Computed values

RhPd2Cu9 (P4/mmm), Pt substituting for Pd, 1 in 8 by MACE-MPA-0 (machine-learned potential) => ΔE_sub -0.1 eV
AgAt (silver astatide) (F-43m), (110) surface, 9.4 Å thick film by WC (remark: doubtful: it includes the strain energy of another functional's geometry) => surface energy γ 0.1 J m⁻²
SiTe (Cmc21), sheet, 1 layer by r²SCAN+D4 => electron affinity (EA) 3.9 eV
AlCl3 (aluminum chloride) (R-3), neutral lithium interstitial, supercell size: 32 atoms by r²SCAN+D3(BJ) (remark: doubtful) => total spin moment per cell 0.081 μB, largest on-site spin moment 0.005 μB
Ir3Fe (P4/mmm), beryllium on the iridium site (site 1 of 2), 1/24 substitution by PBEsol => ΔE_sub -0.2 eV
Bi3AuPd12 (P4/mmm), copper on the palladium site (site 2 of 5), 1/24 substitution by BEEF-vdW => DOS within ~0.4 eV of EF 0.576 states/eV per atom
Tl2ZrBr6 (C2/m), Cd substituting for Tl, 1 in 8 by HSE06 => calculated largest energy gap near the Fermi level 2.100 eV, calculated electronic gap between occupied and empty levels 1.029 eV, total spin moment per cell 1 μB, largest on-site spin moment 0.467 μB
Hf2N2Se (Immm), (100) surface, 7.1 Å film by HSE06 => calculated smallest direct gap 2.175 eV
ZnCsAs (P-6m2) by PBEsol+D3 => calculated smallest direct gap 0.270 eV
Pd3NiGa4 (R3) by HSE06 => DOS within ~0.4 eV of EF 0.250 states/eV per atom
TiTl2LiCl6 (R-3) by MACE-MPA-0 (machine-learned potential) (remark: without LO-TO splitting) => highest Γ-point phonon frequency 286 1/cm
In5As2Sb3 (C2/m), neutral In vacancy (site 3 of 3), 30-atom cell by LDA => DOS within ~0.4 eV of EF 0.476 states/eV per atom
In4Ga4As5Sb3 (Amm2) by r²SCAN+rVV10 => formation energy per atom -0.3 eV per atom
Li10ZnAgCu2 (C2) by PBEsol => formation energy per atom 0.0 eV per atom
Fe4NbHf5 (P4/mmm) by r²SCAN-L (remark: doubtful: it includes the strain energy of another functional's geometry) => formation energy per atom -0.2 eV per atom
Nb2TiHfGe2 (I4mm) by PET-OMat-S (machine-learned potential) => formation energy per atom -0.5 eV per atom
NiZn11Ag15Au6 (Cm) by HSE06 => DOS within ~0.4 eV of EF 0.227 states/eV per atom
SnTi2N (P63/mmc) by PBEsol => DOS within ~0.4 eV of EF 0.646 states/eV per atom
In2AlAs2Sb (Cm), (010) surface, 10.8 Å film by PBEsol => E_vac − E_VBM 4.9 eV
Ni3Co(100) slab (Imm2), 7.3 Å thick film by r²SCAN => surface energy γ 2.5 J m⁻²
PdMgSrBa(11-20) slab (R3m), 4.6 Å thick film by r²SCAN+SOC => DOS within ~0.2 eV of EF 0.497 states/eV per atom
Cu2Fe3Ni3 (Cmmm) by WC (remark: doubtful: it includes the strain energy of another functional's geometry) => formation energy per atom 0.0 eV per atom
Al6Cu2Ni3Co (Amm2), neutral aluminum antisite on the nickel site (site 1 of 3), 24-site supercell, all Δμ = 0 relative to the elemental phases by PET-OMat-S (machine-learned potential) => defect formation enthalpy ΔHf 1.9 eV
AuPtTi(110) slab (P4/nmm), 9.5 Å thick film by r²SCAN => calculated band gap Eg 0.0 eV
half-Heusler PbPtHf(110) slab (F-43m), 9.1 Å thick film by PBEsol => E_vac − EF 4.3 eV
W2Pt4Ni3 (C2/m) by WC (remark: doubtful: it includes the strain energy of another functional's geometry) => formation energy per atom -0.3 eV per atom
In3Al2N3As2 (Cm), neutral Li interstitial, 30-atom cell by r²SCAN => DOS within ~0.4 eV of EF 0.099 states/eV per atom
Ga4Zr5 (P63/mcm) by r²SCAN => lattice parameter a 8.385 Å, length of lattice vector c 5.739 Å; vs experiment: a = 8.35, c = 5.757 Å (Ti5Ga4 type)
In4Sr3BaP4 (I4mm) by PET-MAD-S 1.6 (machine-learned potential) => formation energy per atom -0.8 eV per atom
InSb5Se4Te5 (Cm), 2D form, 2-layer by r²SCAN+D3(BJ) (remark: doubtful) => electron effective mass m* 0.30 m0
Pt5Zn4Ga (P4/mmm) by rev-vdW-DF2 => DOS within ~0.2 eV of EF 0.234 states/eV per atom
Mn3Pd7 (C2/m), (100) surface, 6.8 Å film by PBEsol (remark: not the ground state) => mean NN distance 2.619 Å, height difference between the highest and lowest nuclei in the film 5.255 Å, shortest nearest-neighbor distance 2.580 Å